Simulation summary

Nb₃Mn₈In [Cm] | r²SCAN | shear modulus 80.4 GPa | Young's modulus 185 GPa | Poisson ratio 0.15 | density 7.68 g/cm³ | hydrostatic bulk modulus 87.4 GPa | universal anisotropy index 0.13
Pt₄Cu₃Sn [I4/mmm] | r²SCAN | shear modulus 64.8 GPa | Young's modulus 176 GPa | Poisson ratio 0.36 | density 15.7 g/cm³ | hydrostatic bulk modulus 207 GPa | universal anisotropy index 0.77
Ti₃Sn [Pm3̄m] | r²SCAN | shear modulus 48.8 GPa | Young's modulus 127 GPa | Poisson ratio 0.30 | density 5.91 g/cm³ | hydrostatic bulk modulus 109 GPa | universal anisotropy index 2.4 [lab value: Ti3Sn (P63/mmc): density = 6 g/cm³]
Ti₂CuAu [P4mm] | r²SCAN | shear modulus 70.0 GPa | Young's modulus 182 GPa | Poisson ratio 0.30 | density 9.56 g/cm³ | hydrostatic bulk modulus 152 GPa | universal anisotropy index 0.79
TmNiGe₂ [Cmcm] | r²SCAN | shear modulus 39.1 GPa | Young's modulus 105 GPa | Poisson ratio 0.35 | density 9.07 g/cm³ | hydrostatic bulk modulus 112 GPa | universal anisotropy index 0.90
Ca₃Au₄Zn₄ [Immm] | r²SCAN | shear modulus 22.6 GPa | Young's modulus 61.6 GPa | Poisson ratio 0.36 | density 8.66 g/cm³ | hydrostatic bulk modulus 74.1 GPa | universal anisotropy index 1.1
Ca₂Cu₇Al₃ [P2/m] | r²SCAN | shear modulus 47.4 GPa | Young's modulus 122 GPa | Poisson ratio 0.29 | density 5.34 g/cm³ | hydrostatic bulk modulus 94.8 GPa | universal anisotropy index 0.15
SmZnGa [P6₃/mmc] | r²SCAN | shear modulus 59.2 GPa | Young's modulus 141 GPa | Poisson ratio 0.19 | density 7.49 g/cm³ | hydrostatic bulk modulus 74.5 GPa | universal anisotropy index 0.48
Pd₅AuAs [P4/mmm] | r²SCAN | shear modulus 47.7 GPa | Young's modulus 130 GPa | Poisson ratio 0.37 | density 11.9 g/cm³ | hydrostatic bulk modulus 163 GPa | universal anisotropy index 0.26
TaPt₂Cu [Pmmn] | r²SCAN | shear modulus 93.0 GPa | Young's modulus 249 GPa | Poisson ratio 0.34 | density 17.8 g/cm³ | hydrostatic bulk modulus 254 GPa | universal anisotropy index 0.48
RhPtZn₄Si₂ [P6̄m2] | r²SCAN | shear modulus 60.3 GPa | Young's modulus 160 GPa | Poisson ratio 0.32 | density 8.68 g/cm³ | hydrostatic bulk modulus 148 GPa | universal anisotropy index 0.88
Tm₃Os [Pnma] | r²SCAN | shear modulus 35.3 GPa | Young's modulus 91.6 GPa | Poisson ratio 0.30 | density 11.6 g/cm³ | hydrostatic bulk modulus 74.9 GPa | universal anisotropy index 0.26